Calculated properties

We ran PBEsol on NaLiSeO4 (I-4) and found that its compression modulus is 32 GPa.
We ran PET-MAD-S 1.6 (machine-learned potential) on TaNb2Mo2Rh (I4mm) and found that its compression modulus is 185 GPa.
When TiSn3Te3S5 (Pm) is calculated with rVV10, the compression modulus is 28 GPa.
We ran PET-OMat-S (machine-learned potential) on ZrPd5As (P4/mmm) and found that its compression modulus is 145 GPa.
When Zn4S2SeTe (Pm) is calculated with PET-MAD-S 1.6+D3(BJ) (machine-learned potential), the compression modulus is 66 GPa.
We ran PBEsol on LaIrAs2 (R-3m) and found that its compression modulus is 127 GPa.
We ran PET-OMat-S (machine-learned potential) on Cd4SO3 (P-43m) and found that its compression modulus is 79 GPa.
We ran PBEsol on Zr6CB5 (P4/mmm) and found that its compression modulus is 178 GPa.
When FrPtCl6 (R-3m) is calculated with PBEsol, the compression modulus is 12 GPa.
When ScCu4Zn (F-43m) is calculated with PBEsol, the compression modulus is 133 GPa.
We ran MACE-MPA-0 (machine-learned potential) on YZrN2 (R-3m) and found that its compression modulus is 198 GPa.
When SrLaAgSeTe2 (Cmcm) is calculated with PET-OMat-S (machine-learned potential), the compression modulus is 38 GPa.
When K2PtSe2 (Cmc21) is calculated with PBEsol, the compression modulus is 31 GPa.
When PNO2F6 (C2/m) is calculated with SevenNet-l3i5+D3(BJ) (machine-learned potential) (remark: doubtful: it relaxed to a cell whose proportions differ from the given one's by over 8%), the compression modulus is 20 GPa.
We ran PBEsol on YGe2TaO8 (I-4m2) and found that its compression modulus is 199 GPa.
We ran MACE-MPA-0 (machine-learned potential) on Y4AuZn (P4/mmm) and found that its compression modulus is 53 GPa.
When Au2GaAlO4 (Pnnm) is calculated with PET-OMAD-S (machine-learned potential), the compression modulus is 174 GPa.
When ZrVSb (I4/mmm) is calculated with SevenNet-l3i5 (machine-learned potential), the compression modulus is 143 GPa.
We ran PET-OMat-S (machine-learned potential) on Cs3TaO2S2 (Imm2) and found that its compression modulus is 11 GPa.
We ran PET-OMat-S (machine-learned potential) on Cs2CaBr2I2 (I4/mmm) and found that its compression modulus is 12 GPa.
We ran PBEsol on PdPt5Cu2 (I4/mmm) and found that its compression modulus is 246 GPa.
When VIrAl2 (P4/mmm) is calculated with HSE06, the compression modulus is 200 GPa.
We ran PBEsol+D3(BJ)-ATM on Ba2SrCaTe4 (Cmmm) and found that its compression modulus is 38 GPa.
We ran MACE-MPA-0 (machine-learned potential) on La6MnZnN2 (I4/mmm) and found that its compression modulus is 52 GPa.
When Ba4Zr3PbO12 (Im-3m) is calculated with PBEsol, the compression modulus is 153 GPa.
We ran PBEsol on post-perovskite CaRuO3 and found that its compression modulus is 178 GPa.
When V3TaN (Pm-3m) is calculated with SevenNet-0 (machine-learned potential), the compression modulus is 315 GPa.
When Ag5Sn (R32) is calculated with LDA, the compression modulus is 122 GPa.
When CaAl2Si2 (P63/mmc) is calculated with PBEsol, the compression modulus is 64 GPa.
When ScRh2Pt (P4/mmm) is calculated with PBEsol, the compression modulus is 219 GPa.
We ran PET-OMAD-S (machine-learned potential) on Ca2AsP7 (P1) and found that its compression modulus is 48 GPa.
We ran Stillinger-Weber (force field) on Zn7Se6Te (Imm2) and found that its compression modulus is 69 GPa.